At the HSE06 with spin–orbit coupling level, hole carriers in Ba₃CaBi₂O₉ (P3̄m1, No. 164) shows a Seebeck coefficient at 600 K and a carrier concentration of 1e+18 cm⁻³ of 828 uV/K, a Seebeck coefficient at 600 K and a carrier concentration of 1e+19 cm⁻³ of 630 uV/K, a Seebeck coefficient at 600 K and a carrier concentration of 1e+20 cm⁻³ of 432 uV/K and a Seebeck coefficient at 600 K and a carrier concentration of 1e+21 cm⁻³ of 237 uV/K.
According to r2SCAN, BaAg₂TiO₄ (I222, No. 23) has a √⟨u²⟩ per Cartesian component for Ag at 0 K of 0.047 Å, a √⟨u²⟩ per Cartesian component for Ba at 0 K of 0.041 Å, a √⟨u²⟩ per Cartesian component for Ti at 0 K of 0.043 Å and a √⟨u²⟩ per Cartesian component for O at 0 K of 0.067 Å.
According to r2SCAN, GaCrRuO₆ (P4₂nm, No. 102) has a critical temperature for antiferromagnetic order of 198 K, a magnon bandwidth of 83 meV and a lowest spin-wave speed c_min of 8.9 km/s.
According to r2SCAN, Li₃OsO₄ (P2/c, No. 13) has an EFG tensor eigenvalue Vzz for Os of 4.77 ×10²¹ V/m², an electric field gradient asymmetry η at the osmium nucleus of 0.02, a magnitude of the Os quadrupole coupling constant of 99.2 MHz and a highest Os NQR frequency of 49.6 MHz.
According to HSE06 with a spin-orbit shift, 1L-BiBrTe/1L-MoS₂ has a theoretical band gap Eg of MoS₂ of 2.074 eV and a theoretical band gap Eg of BiBrTe of 1.226 eV.
According to r2SCAN with spin–orbit coupling, BaCoGa (P4/nmm) has an orbital magnetic moment of barium with spins along c of -0.002 Bohr magnetons and an orbital moment μL of Ba for spins parallel to the a axis of -0.004 Bohr magnetons.
At the r2SCAN level, the 197Au Mössbauer spectrum of CaAgAu (C2/m, No. 12) shows an Au Mössbauer ΔEQ of 1.99 mm/s, an EFG tensor eigenvalue Vzz for Au of 17.6 ×10²¹ V/m² and an electric field gradient asymmetry η at the gold nucleus of 0.64.
According to r2SCAN+rVV10, Sr₂RhN (P4/mmm, No. 123) has a total magnetic moment per atom of 0.0 μ_B/atom.
According to r2SCAN, Sr3AuAl3Ge2 (P-62m) has a magnitude of the Au quadrupole coupling constant of 9.23 MHz and a highest Au NQR frequency of 4.62 MHz.
At the r2SCAN level, LaCo₄B (P6/mmm, No. 191) shows a number of 2p electrons per boron atom in filled states of 2.7 and an occupied B 2p band centre relative to EF of -3.96 eV.
According to r2SCAN, Sr₂Ir₂O₇ (Imma, No. 74) has a DOS at EF with SOC of 0.26 per eV per atom.
According to r2SCAN with spin–orbit coupling, BaAgBiTe₃ (P2₁/m, No. 11) (remark: The undoped crystal's own electrons and holes change the coefficient by 10 μV/K or more up to 10¹⁸ per cm³ at 300 K, up to 10¹⁹ at 600 K and up to 10²⁰ at 900 K, and the second set's often at heavier doping and lower temperature too. Those values, of which some even have their sign reversed, hang on the gap, and on giving electrons and holes the same relaxation time. r2SCAN usually makes a gap too narrow. HSE06 gives these bands a gap of 0.54 eV) has an electrical conductivity divided by relaxation time (undoped, third-best conducting axis, 900 K) of 0.056 ×10¹⁸ per Ω m s.
According to r2SCAN, the 193Ir Mössbauer spectrum of Fe₂Ni₅Ir₂ (C2/m, No. 12) has an Ir Mössbauer ΔEQ of 1.06 mm/s, an EFG tensor eigenvalue Vzz for Ir of 6.55 ×10²¹ V/m² and an electric field gradient asymmetry η at the iridium nucleus of 0.57.
At the HSE06 with spin–orbit coupling level, Ca₂Mg₂As₂O (I4/mmm, No. 139) shows a thermopower S (undoped, c direction, 900 K) of -182 uV/K.
According to r2SCAN with HSE06 band edges, an As-on-Ho antisite in HoAsO₄ (I4₁/amd, No. 141) (at the chemical potential limit most favorable to the defect) (remark: further charges may be stable) has an energy of formation for net charge +2 with the electron chemical potential at the VBM of -0.31 eV and an energy of formation for net charge +1 with the electron chemical potential at the VBM of 0.41 eV.
At the r2SCAN level, the 193Ir Mössbauer spectrum of Zn₂NiIrO₆ (P2₁/c, No. 14) shows an Ir Mössbauer ΔEQ of 2.25 mm/s, an EFG tensor eigenvalue Vzz for Ir of 14.3 ×10²¹ V/m² and an electric field gradient asymmetry η at the iridium nucleus of 0.35.
At the r2SCAN with spin–orbit coupling level, mobile electrons in BiScTe₃ (R3m, No. 160) (remark: The undoped crystal's own electrons and holes change the coefficient by 10 μV/K or more up to 10¹⁹ per cm³ at 300 K, up to 10¹⁹ at 600 K and up to 10²⁰ at 900 K, and the second set's often at heavier doping and lower temperature too. Those values, of which some even have their sign reversed, hang on the gap, and on giving electrons and holes the same relaxation time. r2SCAN usually makes a gap too narrow. HSE06 gives these bands a gap of 0.02 eV) shows a maximum power factor per unit relaxation time (PF/τ) for Seebeck magnitudes ≥ 100 μV/K at 900 K of 11 ×10¹⁰ W/(m K² s).
According to r2SCAN, Sc₃Ir₂Zn₃ (P6̄2m, No. 189) has a magnitude of the Ir quadrupole coupling constant of 431 MHz and a highest Ir NQR frequency of 215 MHz.
According to r2SCAN, the 193Ir Mössbauer spectrum of Sr₄IrZn₃ (Pmm2, No. 25) has an Ir Mössbauer ΔEQ of 2.15 mm/s, an EFG tensor eigenvalue Vzz for Ir of 12.6 ×10²¹ V/m² and an electric field gradient asymmetry η at the iridium nucleus of 0.81.
According to r2SCAN, the 193Ir Mössbauer spectrum of Sc5Ir4Si10 (P4/mbm) has an Ir Mössbauer ΔEQ of -1.50 mm/s, an EFG tensor eigenvalue Vzz for Ir of -9.60 ×10²¹ V/m² and an electric field gradient asymmetry η at the iridium nucleus of 0.28.
According to r2SCAN, the 197Au Mössbauer spectrum of TiAuZn₆ (P4/mmm, No. 123) has an Au Mössbauer ΔEQ of -0.51 mm/s, an EFG tensor eigenvalue Vzz for Au of -4.82 ×10²¹ V/m² and an electric field gradient asymmetry η at the gold nucleus of 0.00.
According to HSE06 with spin–orbit coupling, holes in Ba3Ga2Sb4 (C2/m) has a Seebeck coefficient at 600 K and a carrier concentration of 1e+18 cm⁻³ of -3 uV/K and a Seebeck coefficient at 600 K and a carrier concentration of 1e+20 cm⁻³ of 6 uV/K.
At the r2SCAN level, Mg₄IrCu (I422, No. 97) shows a magnitude of the Ir quadrupole coupling constant of 436 MHz and a highest Ir NQR frequency of 218 MHz.
According to r2SCAN, Cs₂AgF₆ (I4/mmm, No. 139) has an EFG tensor eigenvalue Vzz for Cs of 1.67 ×10²¹ V/m², a magnitude of the Cs quadrupole coupling constant of 0.138 MHz, a highest Cs NQR frequency of 0.030 MHz and an EFG tensor eigenvalue Vzz for Ag of -18.9 ×10²¹ V/m².
According to r2SCAN, the 197Au Mössbauer spectrum of Y3Mg3CuAuGa (P-6) has an Au Mössbauer ΔEQ of 2.58 mm/s, an EFG tensor eigenvalue Vzz for Au of 24.4 ×10²¹ V/m² and an electric field gradient asymmetry η at the gold nucleus of 0.00.
According to r2SCAN, Pt₂VGe (Pmma, No. 51) has a maximum spin-wave velocity of 120 km/s.
At the HSE06 with spin–orbit coupling level, electrons in Sb2Se3 (P21/m) shows a Seebeck coefficient at 900 K and a carrier concentration of 1e+18 cm⁻³ of -47 uV/K.
According to r2SCAN+rVV10, the 197Au Mössbauer spectrum of Cs2AuBr7 (I4/mmm) has an Au Mössbauer ΔEQ of 0.53 mm/s, an EFG tensor eigenvalue Vzz for Au of 4.98 ×10²¹ V/m² and an electric field gradient asymmetry η at the gold nucleus of 0.00.
At the r2SCAN level, Co2PdGe2 (P4/mbm) shows a ΔE (lowest non-altermagnetic order minus lowest altermagnetic order) of 2.4 meV per magnetic atom.
At the r2SCAN with HSE06 band edges level, C substituting for N in Hf₃O₃N₂ (Cm, No. 8) (lattice site 2a (0.62 0 0.69), growth environment most favourable for its incorporation) (remark: further charges may be stable) shows an energy of formation for net charge +2 with the electron chemical potential at the VBM of 0.04 eV.
According to r2SCAN+rVV10 with HSE06 band edges, Ir(001) deposited on AlF₃(101̄0) has a barrier height ΦBn of 4.60 eV.
According to r2SCAN+rVV10, Cd(0001) deposited on YF₃(010) has a film–substrate separation of 2.83 Å.